{"compound": "alpha-NbO2", "space_group": "I41/a", "system": "-0.5% biaxial strain in the (001) plane", "method": "r2SCAN", "elastic strain energy [meV/atom]": 0.643, "mean biaxial stress (tension positive) [GPa]": -1.765}
{"compound": "UCo4Sn", "space_group": "No. 216", "system": "+1% uniaxial strain along [111]", "method": "PET-OMat-S (machine-learned potential)", "elastic strain energy [meV/atom]": 0.655, "uniaxial stress (tension positive) [GPa]": 1.547}
{"compound": "Rh6Pt", "space_group": "No. 12", "system": "+0.8% uniaxial strain along [010]", "method": "PET-OMat-S (machine-learned potential)", "elastic strain energy [meV/atom]": 0.784, "uniaxial stress (tension positive) [GPa]": 2.189}
{"compound": "In5AlP4As2", "space_group": "No. 156", "system": "+3% biaxial strain in the (11-20) plane", "method": "GFN1-xTB (tight binding)", "elastic strain energy [meV/atom]": 14.77, "mean biaxial stress (tension positive) [GPa]": 3.052}
{"compound": "Ru5Rh", "space_group": "No. 12", "system": "+2.4% biaxial strain in the (001) plane", "method": "r2SCAN", "remark": "doubtful", "elastic strain energy [meV/atom]": 28.05}
{"compound": "1T-platinum disulfide", "system": "+2.25% shear strain between [11-20] and [0001]", "method": "optB88-vdW", "elastic strain energy [meV/atom]": 0.757, "shearing stress [GPa]": 0.563}
{"compound": "Sr2Ta2O7", "space_group": "Cmc21", "system": "+3% biaxial strain in the (001) plane, other dimensions held", "method": "r2SCAN", "elastic strain energy [meV/atom]": 25.24, "mean biaxial stress (tension positive) [GPa]": 9.386}
{"compound": "GaBP2", "space_group": "No. 156", "system": "+1.6% biaxial strain in the (11-20) plane, other dimensions held", "method": "PET-MAD-S 1.6 (machine-learned potential)", "elastic strain energy [meV/atom]": 7.553, "mean biaxial stress (tension positive) [GPa]": 4.578}
{"compound": "LuNb2Al4", "space_group": "No. 139", "system": "+2% biaxial strain in the (001) plane", "method": "PET-MAD-S 1.6 (machine-learned potential)", "elastic strain energy [meV/atom]": 9.644, "mean biaxial stress (tension positive) [GPa]": 4.175}
{"compound": "α-TiPt", "system": "+4.5% uniaxial strain along [010]", "method": "MEAM (force field)", "elastic strain energy [meV/atom]": 10.27, "uniaxial stress (tension positive) [GPa]": 3.838}
{"compound": "Pu2C3-type yttrium sesquicarbide", "system": "-3% uniaxial strain along [110], other dimensions held", "method": "PET-OMat-S (machine-learned potential)", "elastic strain energy [meV/atom]": 7.499, "uniaxial stress (tension positive) [GPa]": -6.423}
{"compound": "Co10NiPtAl4", "space_group": "No. 44", "system": "-4.5% uniaxial strain along [100], other dimensions held", "method": "EAM (force field)", "elastic strain energy [meV/atom]": 16.31, "uniaxial stress (tension positive) [GPa]": -10.01}